Compound & Space group & Functional & Remark & Energy of mixing from ScHfCu2 and ScHfAg2 in the P4/mmm structure [meV/atom] \\
\hline
Ag3CuHf2Sc2 & I4mm & LAK & doubtful: it includes the strain energy of another functional's geometry & 16.51 \\
AgCu3Hf2Sc2 & I4mm & DFT (PBE) & doubtful: it includes the strain energy of another functional's geometry & 13.61 \\